First-principles data

## Mn2Ge [P63/mmc]
LDA results
DOS near EF (about ±0.2 eV): 1.028 states/eV per atom
spin polarization P close to the Fermi level: -27.34 %
highest spin magnetic moment among all atomic sites: 2.608 Bohr magnetons

## orthorhombic LuRhPt [Imma]
MACE-MPA-0 (machine-learned potential) results
remark: without LO-TO splitting
ω_max(Γ): 251 cm⁻¹

## TiAu2Ga [Fm-3m]
LDA results
⟨vF⟩: 4.212 10⁵ m/s
C11: 167.2 GPa
C12: 169.2 GPa
C44: 63.74 GPa

## orthorhombic ordered Sc0.5Al0.5N [Cmmm]
LDA results
theoretical electronic band gap: 0.7 eV